| crystal | case | method | remark | result |
|---|---|---|---|---|
| amorphous Si3N4 surface with 4.3 NH2 nm⁻² and 4.3 NH nm⁻² | reaction [C6H5O]* + MoCl5 → Cl* + [C6H5O]MoCl4 at a full inhibitor layer of phenol (bound by phenol → C6H5O* + H*; 1.7 per nm²), less one molecule per cell,, simulation cell cross-section 1.16 nm² | HSE06-D3(BJ)//r2SCAN+rVV10 | not checked against measurements; from a constrained structure, not a true saddle; its edge-sharing tetrahedra may be unusually reactive; its electronic state is in doubt; one patch of a glass that a learned potential made; the slab has a lower form | surface reaction barrier starting from the adsorbed state 2.60 eV |
| amorphous WO3 with 4.1 OH per nm² (a model of tungsten's native oxide), carrying the product of O-H* + Ru(cymene)(chd) → O-Ru(chd)(cymene·H)* | reaction Ru(chd)(cymene·H)* + H2 → RuH(chd)* + cymene·H2 (with further changes of bonds), 1.46 nm² cell | r2SCAN+rVV10 | not checked against measurements; a lower path may exist; one patch of a glass that a learned potential made | surface reaction barrier starting from the adsorbed state 1.08 eV; transition-state energy referenced to the reactants at infinite separation 1.02 eV |
| amorphous Al2O3 with 7.2 F per nm² | reaction F* + Hf(MeCp)2Me(OMe) → Me* + Hf(MeCp)2F(OMe) (Hf(MeCp)2Me(OMe) = methoxo(methyl)bis(methylcyclopentadienyl)hafnium), 2.22 nm² cell | ωB97M-V//r2SCAN+rVV10 | r2SCAN+rVV10 missed its lab check on barriers; a lower path may exist; an unconfirmed saddle; one patch of a glass that a learned potential made; the slab has a lower form | surface reaction barrier starting from the adsorbed state 1.69 eV; transition-state energy referenced to the reactants at infinite separation -0.69 eV |
| a-SiO2 slab with 4.1 surface OH per nm² | reaction C4H11O2Si* + H2O → C4H12O3Si + H* at a full inhibitor layer of butyltrihydroxysilane (bound by Si(nBu)(OH)3 + H* → SiC4H11O2* + H2O; 2.8 per nm²), simulation cell cross-section 1.45 nm² | optB88-vdW//r2SCAN+rVV10 | r2SCAN+rVV10 missed its lab check on layers' densities and losses; one patch of a glass that a learned potential made; the slab has a lower form | surface reaction barrier starting from the adsorbed state 1.74 eV; transition-state energy referenced to the reactants at infinite separation 0.85 eV; reaction energy with the products still adsorbed, referenced to the separated reactants -0.15 eV; reaction energy to the fully separated products, referenced to the separated reactants 1.38 eV; product desorption energy 1.53 eV |
| clean TiN(100) | reaction Mo(cht)(CO)3 → C10H7MoO3* + H* (by C-H scission, on the surface's metal atoms; Mo(cht)(CO)3 = tricarbonyl(cycloheptatriene)molybdenum) at a full inhibitor layer of pyridine (bound by pyridine → C5H4N* + ½ H2; 4.5 per nm²), simulation cell cross-section 1.78 nm² | optB88-vdW//r2SCAN+rVV10 | not checked against measurements; a higher saddle may lie on the way; its electronic state is in doubt | surface reaction barrier starting from the adsorbed state 3.27 eV |
| amorphous HfO2 with 6.7 OH per nm² | reaction O-[C4H12NSi]* + Hf(OiPr)4 → O-Hf(OiPr)3* + [C4H12NSi]OiPr (Hf(OiPr)4 = tetraisopropoxohafnium) at a full inhibitor layer of bis(dimethylamino)dimethylsilane (bound by SiMe2(NMe2)2 + H* → SiC4H12N* + C2H7N; 1.7 per nm²), less one molecule per cell,, 1.19 nm² cell | optB88-vdW//r2SCAN+rVV10 | not checked against measurements; crowded by its periodic images; one patch of a glass that a learned potential made | surface reaction barrier starting from the adsorbed state 1.58 eV |
| bare W(110) | reaction SiMe2(tBu)(NMe2) → SiMe2(tBu)* + NMe2* (SiMe2(tBu)(NMe2) = (tert-butyl)(dimethylamino)dimethylsilane), 1.13 nm² cell | r2SCAN+rVV10 | this method missed its lab check on barriers | surface reaction barrier starting from the adsorbed state 0.74 eV; transition-state energy referenced to the reactants at infinite separation -0.51 eV |
| clean (111) surface of copper | reaction C12H28NSi* + H2O → SiMe2(nOct)(NMe2) + OH* at a full inhibitor layer of (dimethylamino)dimethyl(octyl)silane (bound by SiMe2(nOct)(NMe2) → SiC12H28N* + ½ H2; 1.3 per nm²), simulation cell cross-section 1.48 nm² | r2SCAN+rVV10 | this method missed its lab check on layers' densities and losses; crowded by its periodic images | surface reaction barrier starting from the adsorbed state 1.02 eV; transition-state energy referenced to the reactants at infinite separation 0.63 eV |
| amorphous Ta2O5 with 4.7 OH/nm², functionalized by O-H* + MoOCl4 → O-MoOCl3* + HCl | reaction MoOCl3* + H2 → MoHOCl2* + HCl, simulation cell cross-section 1.27 nm² | r2SCAN+rVV10 | not checked against measurements; a lower path may exist; one patch of a glass that a learned potential made; the precursor's own reaction is doubtful; the slab has a lower form | surface reaction barrier starting from the adsorbed state 0.99 eV; transition-state energy referenced to the reactants at infinite separation 0.91 eV |
| bare cubic TaN(100), distorted | reaction HfCp(OMe)3 → C8H13HfO3* + H* (by C-H scission, with the H going to the surface's N; HfCp(OMe)3 = (cyclopentadienyl)trimethoxohafnium), simulation cell cross-section 1.54 nm² | rev-vdW-DF2//r2SCAN+rVV10 | r2SCAN+rVV10 missed its lab check on barriers; its electronic state is in doubt; the ideal slab's distortion is peculiar to this cell | surface reaction barrier starting from the adsorbed state 1.25 eV |
| Mo(110) with a (2×1) overlayer of 0.5 ML O in threefold hollow sites | reaction Ru(tmm)(CO)3 → C7H5O3Ru* + H* (by C-H scission, on the surface's metal atoms; Ru(tmm)(CO)3 = tricarbonyl(trimethylenemethane)ruthenium), simulation cell cross-section 1.12 nm² | optB88-vdW//r2SCAN+rVV10 | r2SCAN+rVV10 missed its lab check on barriers; a lower, reacted state exists; the saddle may be that of another motion | surface reaction barrier starting from the adsorbed state 0.80 eV |
| disordered RuO2 layer on Ru(0001), with 3.8 OH per nm² (a model of ruthenium's native oxide) | reaction O-H* + Ru(chd)(CO)3 → O-Ru(CO)3(chd·H)* (Ru(chd)(CO)3 = tricarbonyl(1,3-cyclohexadiene)ruthenium), 1.57 nm² cell | r2SCAN+rVV10 | this method missed its lab check on barriers; a lower, reacted state exists; one patch of a glass that a learned potential made; other bonds change too | surface reaction barrier starting from the adsorbed state 1.19 eV |
| AlN(0001) with its topmost Al atoms 75% NH2-capped and 25% NH3-capped, following MoO2Br2 chemisorption via N-H* + MoO2Br2 → N-MoO2Br* + HBr | reaction MoO2Br* + H2 → MoHOBr(OH)*, simulation cell cross-section 1.00 nm² | r2SCAN+rVV10 | not checked against measurements; the adsorbed and transition states count from slightly different forms of the surface; the polar slab has an unscreened field; the precursor's own reaction is doubtful; the reference surface relaxed to a lower form | surface reaction barrier starting from the adsorbed state 1.53 eV |
| bare Co(0001) | reaction C5H14NSi* + H2O → SiMe3(NMe2) + OH* at a full inhibitor layer of (dimethylamino)trimethylsilane (bound by SiMe3(NMe2) → SiC5H14N* + ½ H2; 2.0 per nm²), 1.47 nm² cell | r2SCAN+rVV10 | this method missed its lab check on layers' densities and losses | surface reaction barrier starting from the adsorbed state 0.87 eV; transition-state energy referenced to the reactants at infinite separation 0.39 eV; maximum barrier from a local minimum on the reaction path 1.01 eV; reaction energy with the products still adsorbed, referenced to the separated reactants -1.00 eV; reaction energy to the fully separated products, referenced to the separated reactants -0.16 eV; product desorption energy 0.84 eV |
| chlorine-passivated Si0.5Ge0.5(100)-(2×1) surface with a single Cl on every dimer atom | reaction Cl* + PH2(tBu) → PH(tBu)* + HCl (PH2(tBu) = (tert-butyl)phosphine), simulation cell cross-section 1.22 nm² | ωB97M-V//r2SCAN+rVV10 | r2SCAN+rVV10 missed its lab check on barriers; a lower, reacted state exists; one random arrangement of the alloy | surface reaction barrier starting from the adsorbed state 0.62 eV |
| clean (10-10) surface of ruthenium | reaction Hf(NMe2)4 → C8H23HfN4* + H* (by C-H scission; Hf(NMe2)4 = tetrakis(dimethylamido)hafnium), simulation cell cross-section 0.92 nm² | optB88-vdW//r2SCAN+rVV10 | r2SCAN+rVV10 missed its lab check on barriers; crowded by its periodic images; its electronic state is in doubt; r2SCAN+rVV10's magnetism here may be an artefact | surface reaction barrier starting from the adsorbed state 0.33 eV; transition-state energy referenced to the reactants at infinite separation -3.81 eV |